Simulation summary

β-Nb2C, -3% uniaxial strain along [11-20] / PET-OMAD-S (machine-learned potential) / volume per atom 13.6 Å3/atom
MoCuAl2 (space group P4/mmm), +1.2% biaxial strain in the (100) plane / DFT (LDA) / average DOS within approximately ±0.2 eV of the Fermi level 0.658 states/eV per atom / average vF 3.233 10⁵ m/s / E(ε) − E(0) 2.215 meV atom⁻¹ / average of the two in-plane principal stresses (tension taken as positive) 2.182 GPa
Fe2PtPd4Ni5 (space group Pm), +2.25% biaxial strain in the (001) plane / DFT-PBEsol / volume per atom 12.8 Å3/atom
BaZn2O3 (space group Immm) / DFT-PBEsol / harmonic average of the effective mass of holes over crystal directions 0.902 m_e / shear modulus (VRH average) 54.30 GPa / VRH Young's modulus 142.5 GPa / ν_VRH 0.312 / polycrystalline P-wave velocity 5.448 km s⁻¹